RPBE//rev-vdW-DF2 predicts that decomposition of surface-bound cyclo[C(CH(CH3)2)CHCHC(CH2)CHCH] to adsorbed cyclo[C(C(CH3)2)CHCHC(CH2)CHCH] and adsorbed H over Ru(0001) has a transition-state energy relative to the adsorbed reactant of 0.68 eV.
r²SCAN+rVV10//rev-vdW-DF2 predicts that the reaction MoH(EtCp)* → MoH* + (EtCp)* on Mo(110) (remark: the same calculation in rev-vdW-DF2 missed its lab check; the saddle has no imaginary mode on a rigid slab) has a transition-state energy relative to the adsorbed reactant of 0.49 eV.